Calculated properties

Compound	Space group	System	Theory	Remark	Result
the second transition state in the aqueous oxidation of the Si-Ge bond of Si(GeH3)(OH)2-GeH3 (a cluster model of SiGe) by HO2⁻	-	no further explicit waters, etchant at 1 mol/L, multistep oxidation; at this point: Ge-O forms, Si-Ge breaks, O-O breaks and H transfer	B3LYP-D4/C-PCM	-	silicon–germanium separation along the bond to the leaving group 2.533 Å; imaginary frequency magnitude 446 1/cm
H2 adsorbed on Ru(0001) with a precoverage of 2.9 CH2CHCH2 nm⁻²	-	1.02 nm² cell	optB88-vdW//rev-vdW-DF2	the same calculation in rev-vdW-DF2 missed its lab check on clean surfaces; it may split as it lands	shift in adsorption energy vs. the clean surface (positive if weaker) 0.10 eV
monoclinic zirconium dioxide	-	Sc-Nb pair (Sc_Zr–Nb_Zr), charge +1, spin 1/2, about C1 symmetry, nucleus: Zr with 7 O at 2.04 to 2.27 Å, 2.18 Å from the atom with the most spin	DD-PBE0 on HSE06 geometries	a lower, rearranged state exists	N↑ − N↓ in the atom's Voronoi cell -0.013 electrons
bare (111)-oriented palladium surface	-	ordered monolayer of the amine C4H11N (R-NH2 → RNH2*, R = butyl), 4.36 molecules per nm², 2 per cell	optB88-vdW on rev-vdW-DF2 geometries	not checked against measurements; r2SCAN+rVV10's magnetism here may be an artefact	energy change per molecule on reaction of the gas with the uncoated surface (negative if energy is released) -1.28 eV
PtI* → Pt* + I* on Pt(111)	-	-	harmonic transition-state theory on RPBE//rev-vdW-DF2	-	decadic logarithm of the forward rate coefficient in s⁻¹ at 200 °C 7.2; decadic logarithm of the forward rate coefficient in s⁻¹ at 300 °C 8.1; decadic logarithm of the forward rate coefficient in s⁻¹ at 400 °C 8.7; 300 °C reverse rate constant per site at unit coverages, log10(k/s⁻¹) 10.3
amorphous CaMgSi2O6	-	reaction Si-O + NH3 → Si-NH2 + H-O of one molecule with one Si-O bond, at the bond with the lowest transition state found	r2SCAN+rVV10	barely checked against measurements; a learned potential made the glass; probably about 0.2 eV too low, to judge by coupled cluster on molecules; the search is unsure in glasses with a metal; includes the molecule's move from another atom, where it may react more easily	ETS − E(lowest state of the molecule beside the bond) 0.60 eV
rutile SnO2	P42/mnm	interstitial Li, charge +1	GGA-PBEsol	-	separation between the lithium atom and each of its 4 nearest oxygen atoms 1.86 Å; longitudinal force constant ΦL(Li–O) for the 4 O atoms nearest to Li 3.6 eV/Å²; separation between the lithium atom and each of its 4 nearest tin atoms 2.65 Å; longitudinal force constant ΦL(Li–Sn) for the 4 Sn atoms nearest to Li 3.3 eV/Å²
amorphous indium-gallium oxide (1:1 In:Ga)	-	In atom (bonded to 5 O; 3.54 Å from the defect) at interstitial H (charge +1; as a hydroxyl; nearest metals Ga at 2.4 Å, Ga at 2.5 Å, Ga at 2.5 Å, Ga at 2.6 Å and In at 3.2 Å)	LAK on r2SCAN geometries	such values missed their lab check, which had only other elements; a learned potential made the glass	¹¹⁵In NQCC (C_Q) 230 MHz
a bilayer of GaSe-type Ga2SSe (S-Ga-Ga-Se from the bottom) on GaSe-type Ga2SSe (Se-Ga-Ga-S from the bottom) in AbbA BccB stacking	-	sites lettered from the bottom, anions in capitals	optB86b-vdW	not checked against measurements	ΔV (top vacuum − bottom vacuum) -8.4 mV; wavenumber of the rigid-layer shear mode 15.5 1/cm; wavenumber of the rigid-layer breathing mode 27.6 1/cm; interlayer electrostatic potential difference (top minus bottom, averaged over each layer's atoms) -9.0 mV
O vacancy with added N near the interface of Al2O3 on the (0001) face of 4H-SiC	-	0.8 Å into the amorphous Al2O3 from interface 1, the Si face, (0001), of 4H-SiC against Al2O3	HISS	one site in one model; one charge is only metastable; the same calculation in HSE06 missed its lab check	ε(+1/0) − E_VBM, 4H-SiC -0.42 eV
cobalt disilicide	Fm-3m	(111) cleavage with Mo replacing Co atoms at the fracture plane, fluorite-type structure, 2.05 Mo per nm² or 1 per 4 primitive cells of the plane, neutral cell, cut between atomic planes 1.53 Å apart, with Si outermost on both sides	r²SCAN	-	unrelaxed separation energy at an opening displacement of 0.25 Å 0.381 J/m²; unrelaxed separation energy at an opening displacement of 0.45 Å 0.939 J/m²; unrelaxed separation energy at an opening displacement of 0.65 Å 1.494 J/m²; unrelaxed separation energy at an opening displacement of 0.9 Å 2.067 J/m²; unrelaxed separation energy at an opening displacement of 1.4 Å 2.763 J/m²; unrelaxed separation energy at an opening displacement of 2.2 Å 3.149 J/m²
substitutional beryllium on an zirconium site in a-Ru50Zr50	-	mean over sites	r²SCAN	not checked against measurements; a learned potential made the glass; only 1 site gave a value	E_f of the substitutional defect relative to bulk Be and bulk Zr 1.79 eV
amorphous In-Ga-Zn-O (In:Ga:Zn = 2:1:2)	-	O atom (bonded to 1 In, 1 Ga and 1 Zn; 3.24 Å from the defect) at interstitial H (charge -1; as H on metal; nearest metals Zn at 1.7 Å, Ga at 2.0 Å, Zn at 2.0 Å, Ga at 3.1 Å and Zn at 3.2 Å)	LAK on r2SCAN geometries	such values missed their lab check; a learned potential made the glass; usually not the lowest form at this charge	oxygen-17 quadrupolar coupling C_Q 4.66 MHz
otherwise clean (110)-oriented GaSb surface	-	reaction PH2* + H* → PH* + H2(g) (elimination from an adsorbed fragment; the group's H leaves with the other site's H) at two bonded surface atoms (Ga-PH2 and Sb-H), 1.58 nm² cell	transition-state theory on rev-vdW-DF2//r2SCAN+rVV10	not checked against measurements; a higher saddle may lie on the way	log₁₀ of the first-order rate constant for barrier crossing at 400 °C, in s⁻¹ 5.6; log₁₀ of the first-order rate constant for barrier crossing at 550 °C, in s⁻¹ 7.1; log₁₀ of the first-order rate constant for barrier crossing at 700 °C, in s⁻¹ 8.2
SiH3Br + H2 → SiH4 + HBr TS (protolysis, gas phase)	-	singlet path	ωB97X-D3(BJ)	-	imaginary frequency magnitude 848 1/cm; additional inter-reactant Si–H bond distance 1.81 Å; Mayer bond order (MBO) of the additional Si–H bond linking the reactants 0.24; overall charge on the first reactant's atoms by Hirshfeld (stockholder) partitioning -0.12 e
anatase TiO2	I41/amd	N on O's site next to N on O's site, charge +4, C2 symmetry, atom: the other of the defect's two N, with 1 N and 2 Ti as neighbours	r²SCAN	-	Einstein frequency along the stiffest axis (all other atoms fixed) 1659 1/cm; ν̃_E (intermediate-stiffness axis, all other atoms fixed) 359 1/cm; lowest principal Einstein frequency of the atom with the rest of the lattice held fixed 261 1/cm
acid dissociation [Pd(SO4)(H2O)3] ⇌ [Pd(SO4)(OH)(H2O)2]⁻ + H⁺ in water	-	ligand, in any protonation state: sulfate	ωB97M-V/SMD//B3LYP-D4 with no outer waters and a literature proton hydration energy	this method missed its lab check; the method's mean absolute error on like measurements is 4.1 log units	acid dissociation constant (pKa) at 25 °C 2.2; ΔrG° at 25 °C 12.7 kJ/mol
hydroxylated α-Al2O3(0001), with 15.3 bridging OH per nm²	-	band of the O-H stretch of weakly hydrogen-bonded OH bonded to two Al (3 modes per cell) at the reacting site after the step O-H* + HfI4 → O-HfI3* + HI, 1.4 nm² cell	r2SCAN+rVV10	not checked against measurements; the product may have lower forms	surface-normal component of the infrared intensity per cell 140 km/mol
amorphous indium-zinc oxide (1:2 In:Zn)	-	Zn atom (bonded to 5 O; 3.18 Å from the defect) at an O vacancy (charge +2; the missing O was bonded to 2 In and 2 Zn; nearest metals Zn at 2.3 Å, Zn at 2.3 Å, In at 2.7 Å, In at 3.0 Å and Zn at 3.0 Å)	r²SCAN	not checked against measurements; a learned potential made the glass; without the cell's charged background, about 0.2 eV higher per unit of positive charge; with the core hole its sign may differ	Zn 1s binding energy shift in the initial-state approximation, relative to the Zn mean in the pristine film 0.05 eV; initial-state contribution to the Zn 1s binding energy shift, referenced to the same atom with no defect present 0.04 eV
bixbyite indium(III) oxide	Ia-3	vacancy-Mg pair (v_In–Mg_In), on the In site with 6 O neighbours at a mean 2.18 Å and the In site with 6 O neighbours at a mean 2.19 Å, net spin 3 μB at charge +1 and 2 μB at charge 0	HISS	the same atoms are lower as another defect; the host also self-traps holes; from an extrapolated curve; such barriers missed their lab check, and real ones can be far lower	classical h⁺ capture barrier (CCD curve crossing, q_initial = 0) 0.00 eV
interstitial O near the interface of amorphous SiO2 on monolayer MoS2	-	0.2 Å into the monolayer MoS2 from interface 1, bonded to 1 S at charge 0, bonded to 1 S at charge -2	r2SCAN+rVV10	one site in one model; shallow levels aren't counted	lowest-energy charge state throughout the monolayer MoS2 gap 0.00 e
SiI3OCH(CH3)2* → CH3CH(CH3)O* + SiI3* on the Si-terminated C49-TiSi2(021) surface (a < c < b)	-	-	RPBE//rev-vdW-DF2	not checked against measurements; the surface itself rearranges; an adsorbate has partly split	ΔrE for separately adsorbed species -0.57 eV
nickel disilicide	Fm-3m	carbon trapped by the silicon vacancy, C next to 4 Si, one Ni atom moved from its own site to a site of Si	r²SCAN	-	lowest of the three local vibrational mode energies of C (host atoms fixed) 71 meV; intermediate ħω of the three localized C modes in a rigid host lattice 71 meV; vibrational quantum hν of C in a rigid host (stiffest of three modes) 90 meV
vacuum-separated HfO2 (100) slab containing 8 cation planes and constructed from the tetragonal structure (space group P42/nmc)	-	indexed on a 3.6 × 3.6 × 5.2 Å cell, with 1 × (O replaced by NH) on each face per 37 Å² cell	one-shot HSE06 on r2SCAN+rVV10 orbitals and geometries	not checked against measurements; it may have no barrier to the lower form; only metastable	surface formation energy (mean of both faces, relative to the crystal and free NH3 and H2O at 0 K) 1.93 J/m²; E_rel w.r.t. bulk monoclinic P21/c, NH3(g) and H2O(g) at 0 K 708.0 meV per cation
amorphous Al2O3 on amorphous InGaZnO4	-	added N atom (bonded to 1 N at 1.56 Å, 2 Al at 1.90 to 2.02 Å and 1 Zn at 2.15 Å; 1.1 Å into the amorphous Al2O3 from the interface) at an O vacancy with 2 N in place of 2 O beside it (charge +2; 0.6 Å into the amorphous Al2O3 from the interface) in a stack	HSE06	one small model of the interface; includes a wider rearrangement of the stack; an unsure alignment; atoms move off their sites	ground-state IAO charge of N -0.83 e
amorphous In-Ga-Zn-O (In:Ga:Zn = 2:1:3)	-	O atom (bonded to 1 In and 3 Zn; 3.68 Å from the defect) at interstitial H (charge -1; as H on metal; nearest metals Zn at 1.6 Å, Zn at 1.7 Å, Ga at 2.5 Å, Zn at 2.5 Å and Ga at 3.0 Å)	LAK on r2SCAN geometries	such values missed their lab check; a learned potential made the glass; usually not the lowest form at this charge	oxygen-17 quadrupolar coupling C_Q 1.78 MHz
cubic diamond (carbon)	-	Cd on a lattice site (Cd_C), charge +1, spin 3/2, about Td symmetry	HSE06	-	spin population summed over all C atoms 2.70 electrons; spin population summed over all Cd atoms 0.30 electrons
sinoite (disilicon dinitride oxide)	-	Si-site Ti (Ti_Si), net spin 2 μB at charge -2 and 1 μB at charge -3, in a metastable form at charge -2	DD-r2SCAN	one charge is never the lowest (negative U)	(2-/3-) CTL above the VBM 4.86 eV; (2-/3-) CTL below the CBM 3.18 eV
c-boron nitride	-	C-C pair (C_N–C_N), charge +1, spin 1/2, about C2v symmetry, nucleus: B with 4 N at 1.54 to 1.56 Å, 3.83 Å from the atom with the most spin, mean of 2 alike	HSE06	in a test radical the isotropic part was over 25% off the all-electron value	¹¹B isotropic HFCC 1.89 MHz; b(¹¹B) (A∥ = a + 2b) 2.08 MHz
aqueous conversion of [Ce(C6H5O7)(OH)(H2O)4]⁻ (distorted dodecahedral, doublet, ligand bound by 1 alcohol OH and 2 carboxyl O, protonated at coordinated alcohol O) to [Ce(C6H5O7)(OH)(H2O)2]⁻ (octahedral, doublet, ligand bound by 1 alcohol OH and 2 carboxyl O, protonated at coordinated alcohol O)	-	balanced by liquid water; ligand, in any protonation state: citrate	LC-ωPBE-D3(BJ)/SMD//B3LYP-D4 with no outer waters	not checked against measurements	change in standard Gibbs free energy at 25 °C -10.3 kJ/mol
adlayer of atomic Cu on Al/Cu-terminated η2-CuAl(001) (axes b < c < a)	-	1.23 nm² cell	optB88-vdW//rev-vdW-DF2	not checked against measurements	mean formation energy per adsorbate at 0.8 per nm², against Cu(s) 0.50 eV; mean formation energy per adsorbate at 8.1 per nm², against Cu(s) 0.00 eV; mean formation energy per adsorbate at 20.3 per nm², against Cu(s) 0.09 eV; mean formation energy per adsorbate at 23.5 per nm², against Cu(s) 0.11 eV
Al(C2H5)F2 adsorbed on Al/Ru-terminated RuAl(110)	-	-	optB88-vdW//rev-vdW-DF2	the same calculation in rev-vdW-DF2 missed its lab check	surface binding energy of the adsorbate, Eb (negative if bound) -1.79 eV; E_form using solid Al and CH4, HF and H2 gases as references -3.34 eV